r2SCAN predicts that As_O in wurtzite OZn in P6₃mc (net magnetization 0 μB (q = +5), 1 μB (q = +4), metastable geometry for q = +5) (remark: it has rearranged away from the named sites; one charge is never the lowest (negative U); the same atoms are lower as another defect; an unsure charge correction; one vibration describes it poorly; from an extrapolated curve; such barriers missed their lab check, and real ones can be far lower) has a height of the crossing point above the initial-state minimum in the configuration coordinate diagram, electron capture at q = +5 of 0.08 eV, a Marcus-theory energy barrier to electron capture, initial charge +5 of 0.03 eV, a hole capture barrier E_b (classical, CCD, initial charge state q = +4) of 0.97 eV and an E_b (Marcus), hole capture, q = +4 of 0.40 eV.

HSE06 gives B on N's site in BN in F-43m (net spin 0 μB at charge +2 and 1 μB at charge +1) (remark: the spin is unsure; such barriers missed their lab check, and real ones can be far lower) a hole capture barrier E_b (classical, CCD, initial charge state q = +1) of 0.08 eV and an E_b (Marcus), hole capture, q = +1 of 0.08 eV.

DD-r²SCAN gives Mg on Hf's site next to Ti on Hf's site in monoclinic HfO2 in P21/c (net spin 0 μB at charge 0 and 1 μB at charge -1, in a metastable form at charge -1) (remark: one charge is never the lowest (negative U); the host also self-traps holes; such barriers missed their lab check, and real ones can be far lower) a hole capture barrier E_b (classical, CCD, initial charge state q = -1) of 2.21 eV and an E_b (Marcus), hole capture, q = -1 of 1.76 eV.

HSE06 predicts that La_Al in alpha-Al₂O₃ in R3̄c (M_tot = 1 μ_B at q = +1, M_tot = 0 μ_B at q = 0) (remark: the carrier changes its orbital on the way; from an extrapolated curve; such barriers missed their lab check, and real ones can be far lower) has a hole capture barrier E_b (classical, CCD, initial charge state q = 0) of 0.02 eV.

HSE06 gives O_N–Hᵢ in β-N₄Si₃ (at the N site with 3 Si neighbors (average distance 1.73 Å), spin moment 0 μB in the +2 charge state and 1 μB in the +1 charge state) (remark: one charge is never the lowest (negative U); the pair isn't bound at some charges; the carrier changes its orbital on the way; such barriers missed their lab check, and real ones can be far lower) a hole capture barrier E_b (classical, CCD, initial charge state q = +1) of 1.13 eV.

r2SCAN predicts that Be_Si–Cl_C in 4H-CSi (on a hexagonal C lattice site and a quasi-cubic Si lattice site, total spin moment 1 μB in the 0 charge state and 0 μB in the -1 charge state) (remark: depends on the cell's size; such barriers missed their lab check, and real ones can be far lower) has a height of the crossing point above the initial-state minimum in the configuration coordinate diagram, electron capture at q = 0 of 0.03 eV, a Marcus-theory energy barrier to electron capture, initial charge 0 of 0.04 eV and an E_b (Marcus), hole capture, q = -1 of 2.29 eV.

HISS predicts that Al_As in zinc-blende AlAs (M_tot = 3 μ_B at q = +1, M_tot = 2 μ_B at q = 0) (remark: the carrier changes its orbital on the way; from an extrapolated curve; such barriers missed their lab check, and real ones can be far lower) has a height of the crossing point above the initial-state minimum in the configuration coordinate diagram, electron capture at q = +1 of 0.68 eV.

DD-r²SCAN gives Ni_La in hexagonal La₂O₃ in P3̄m1 (net magnetization 2 μB (q = -1), 1 μB (q = -2), metastable geometry for q = -1) (remark: it has rearranged away from the named sites; the host also self-traps holes; from an extrapolated curve; such barriers missed their lab check, and real ones can be far lower) a hole capture barrier E_b (classical, CCD, initial charge state q = -2) of 1.99 eV.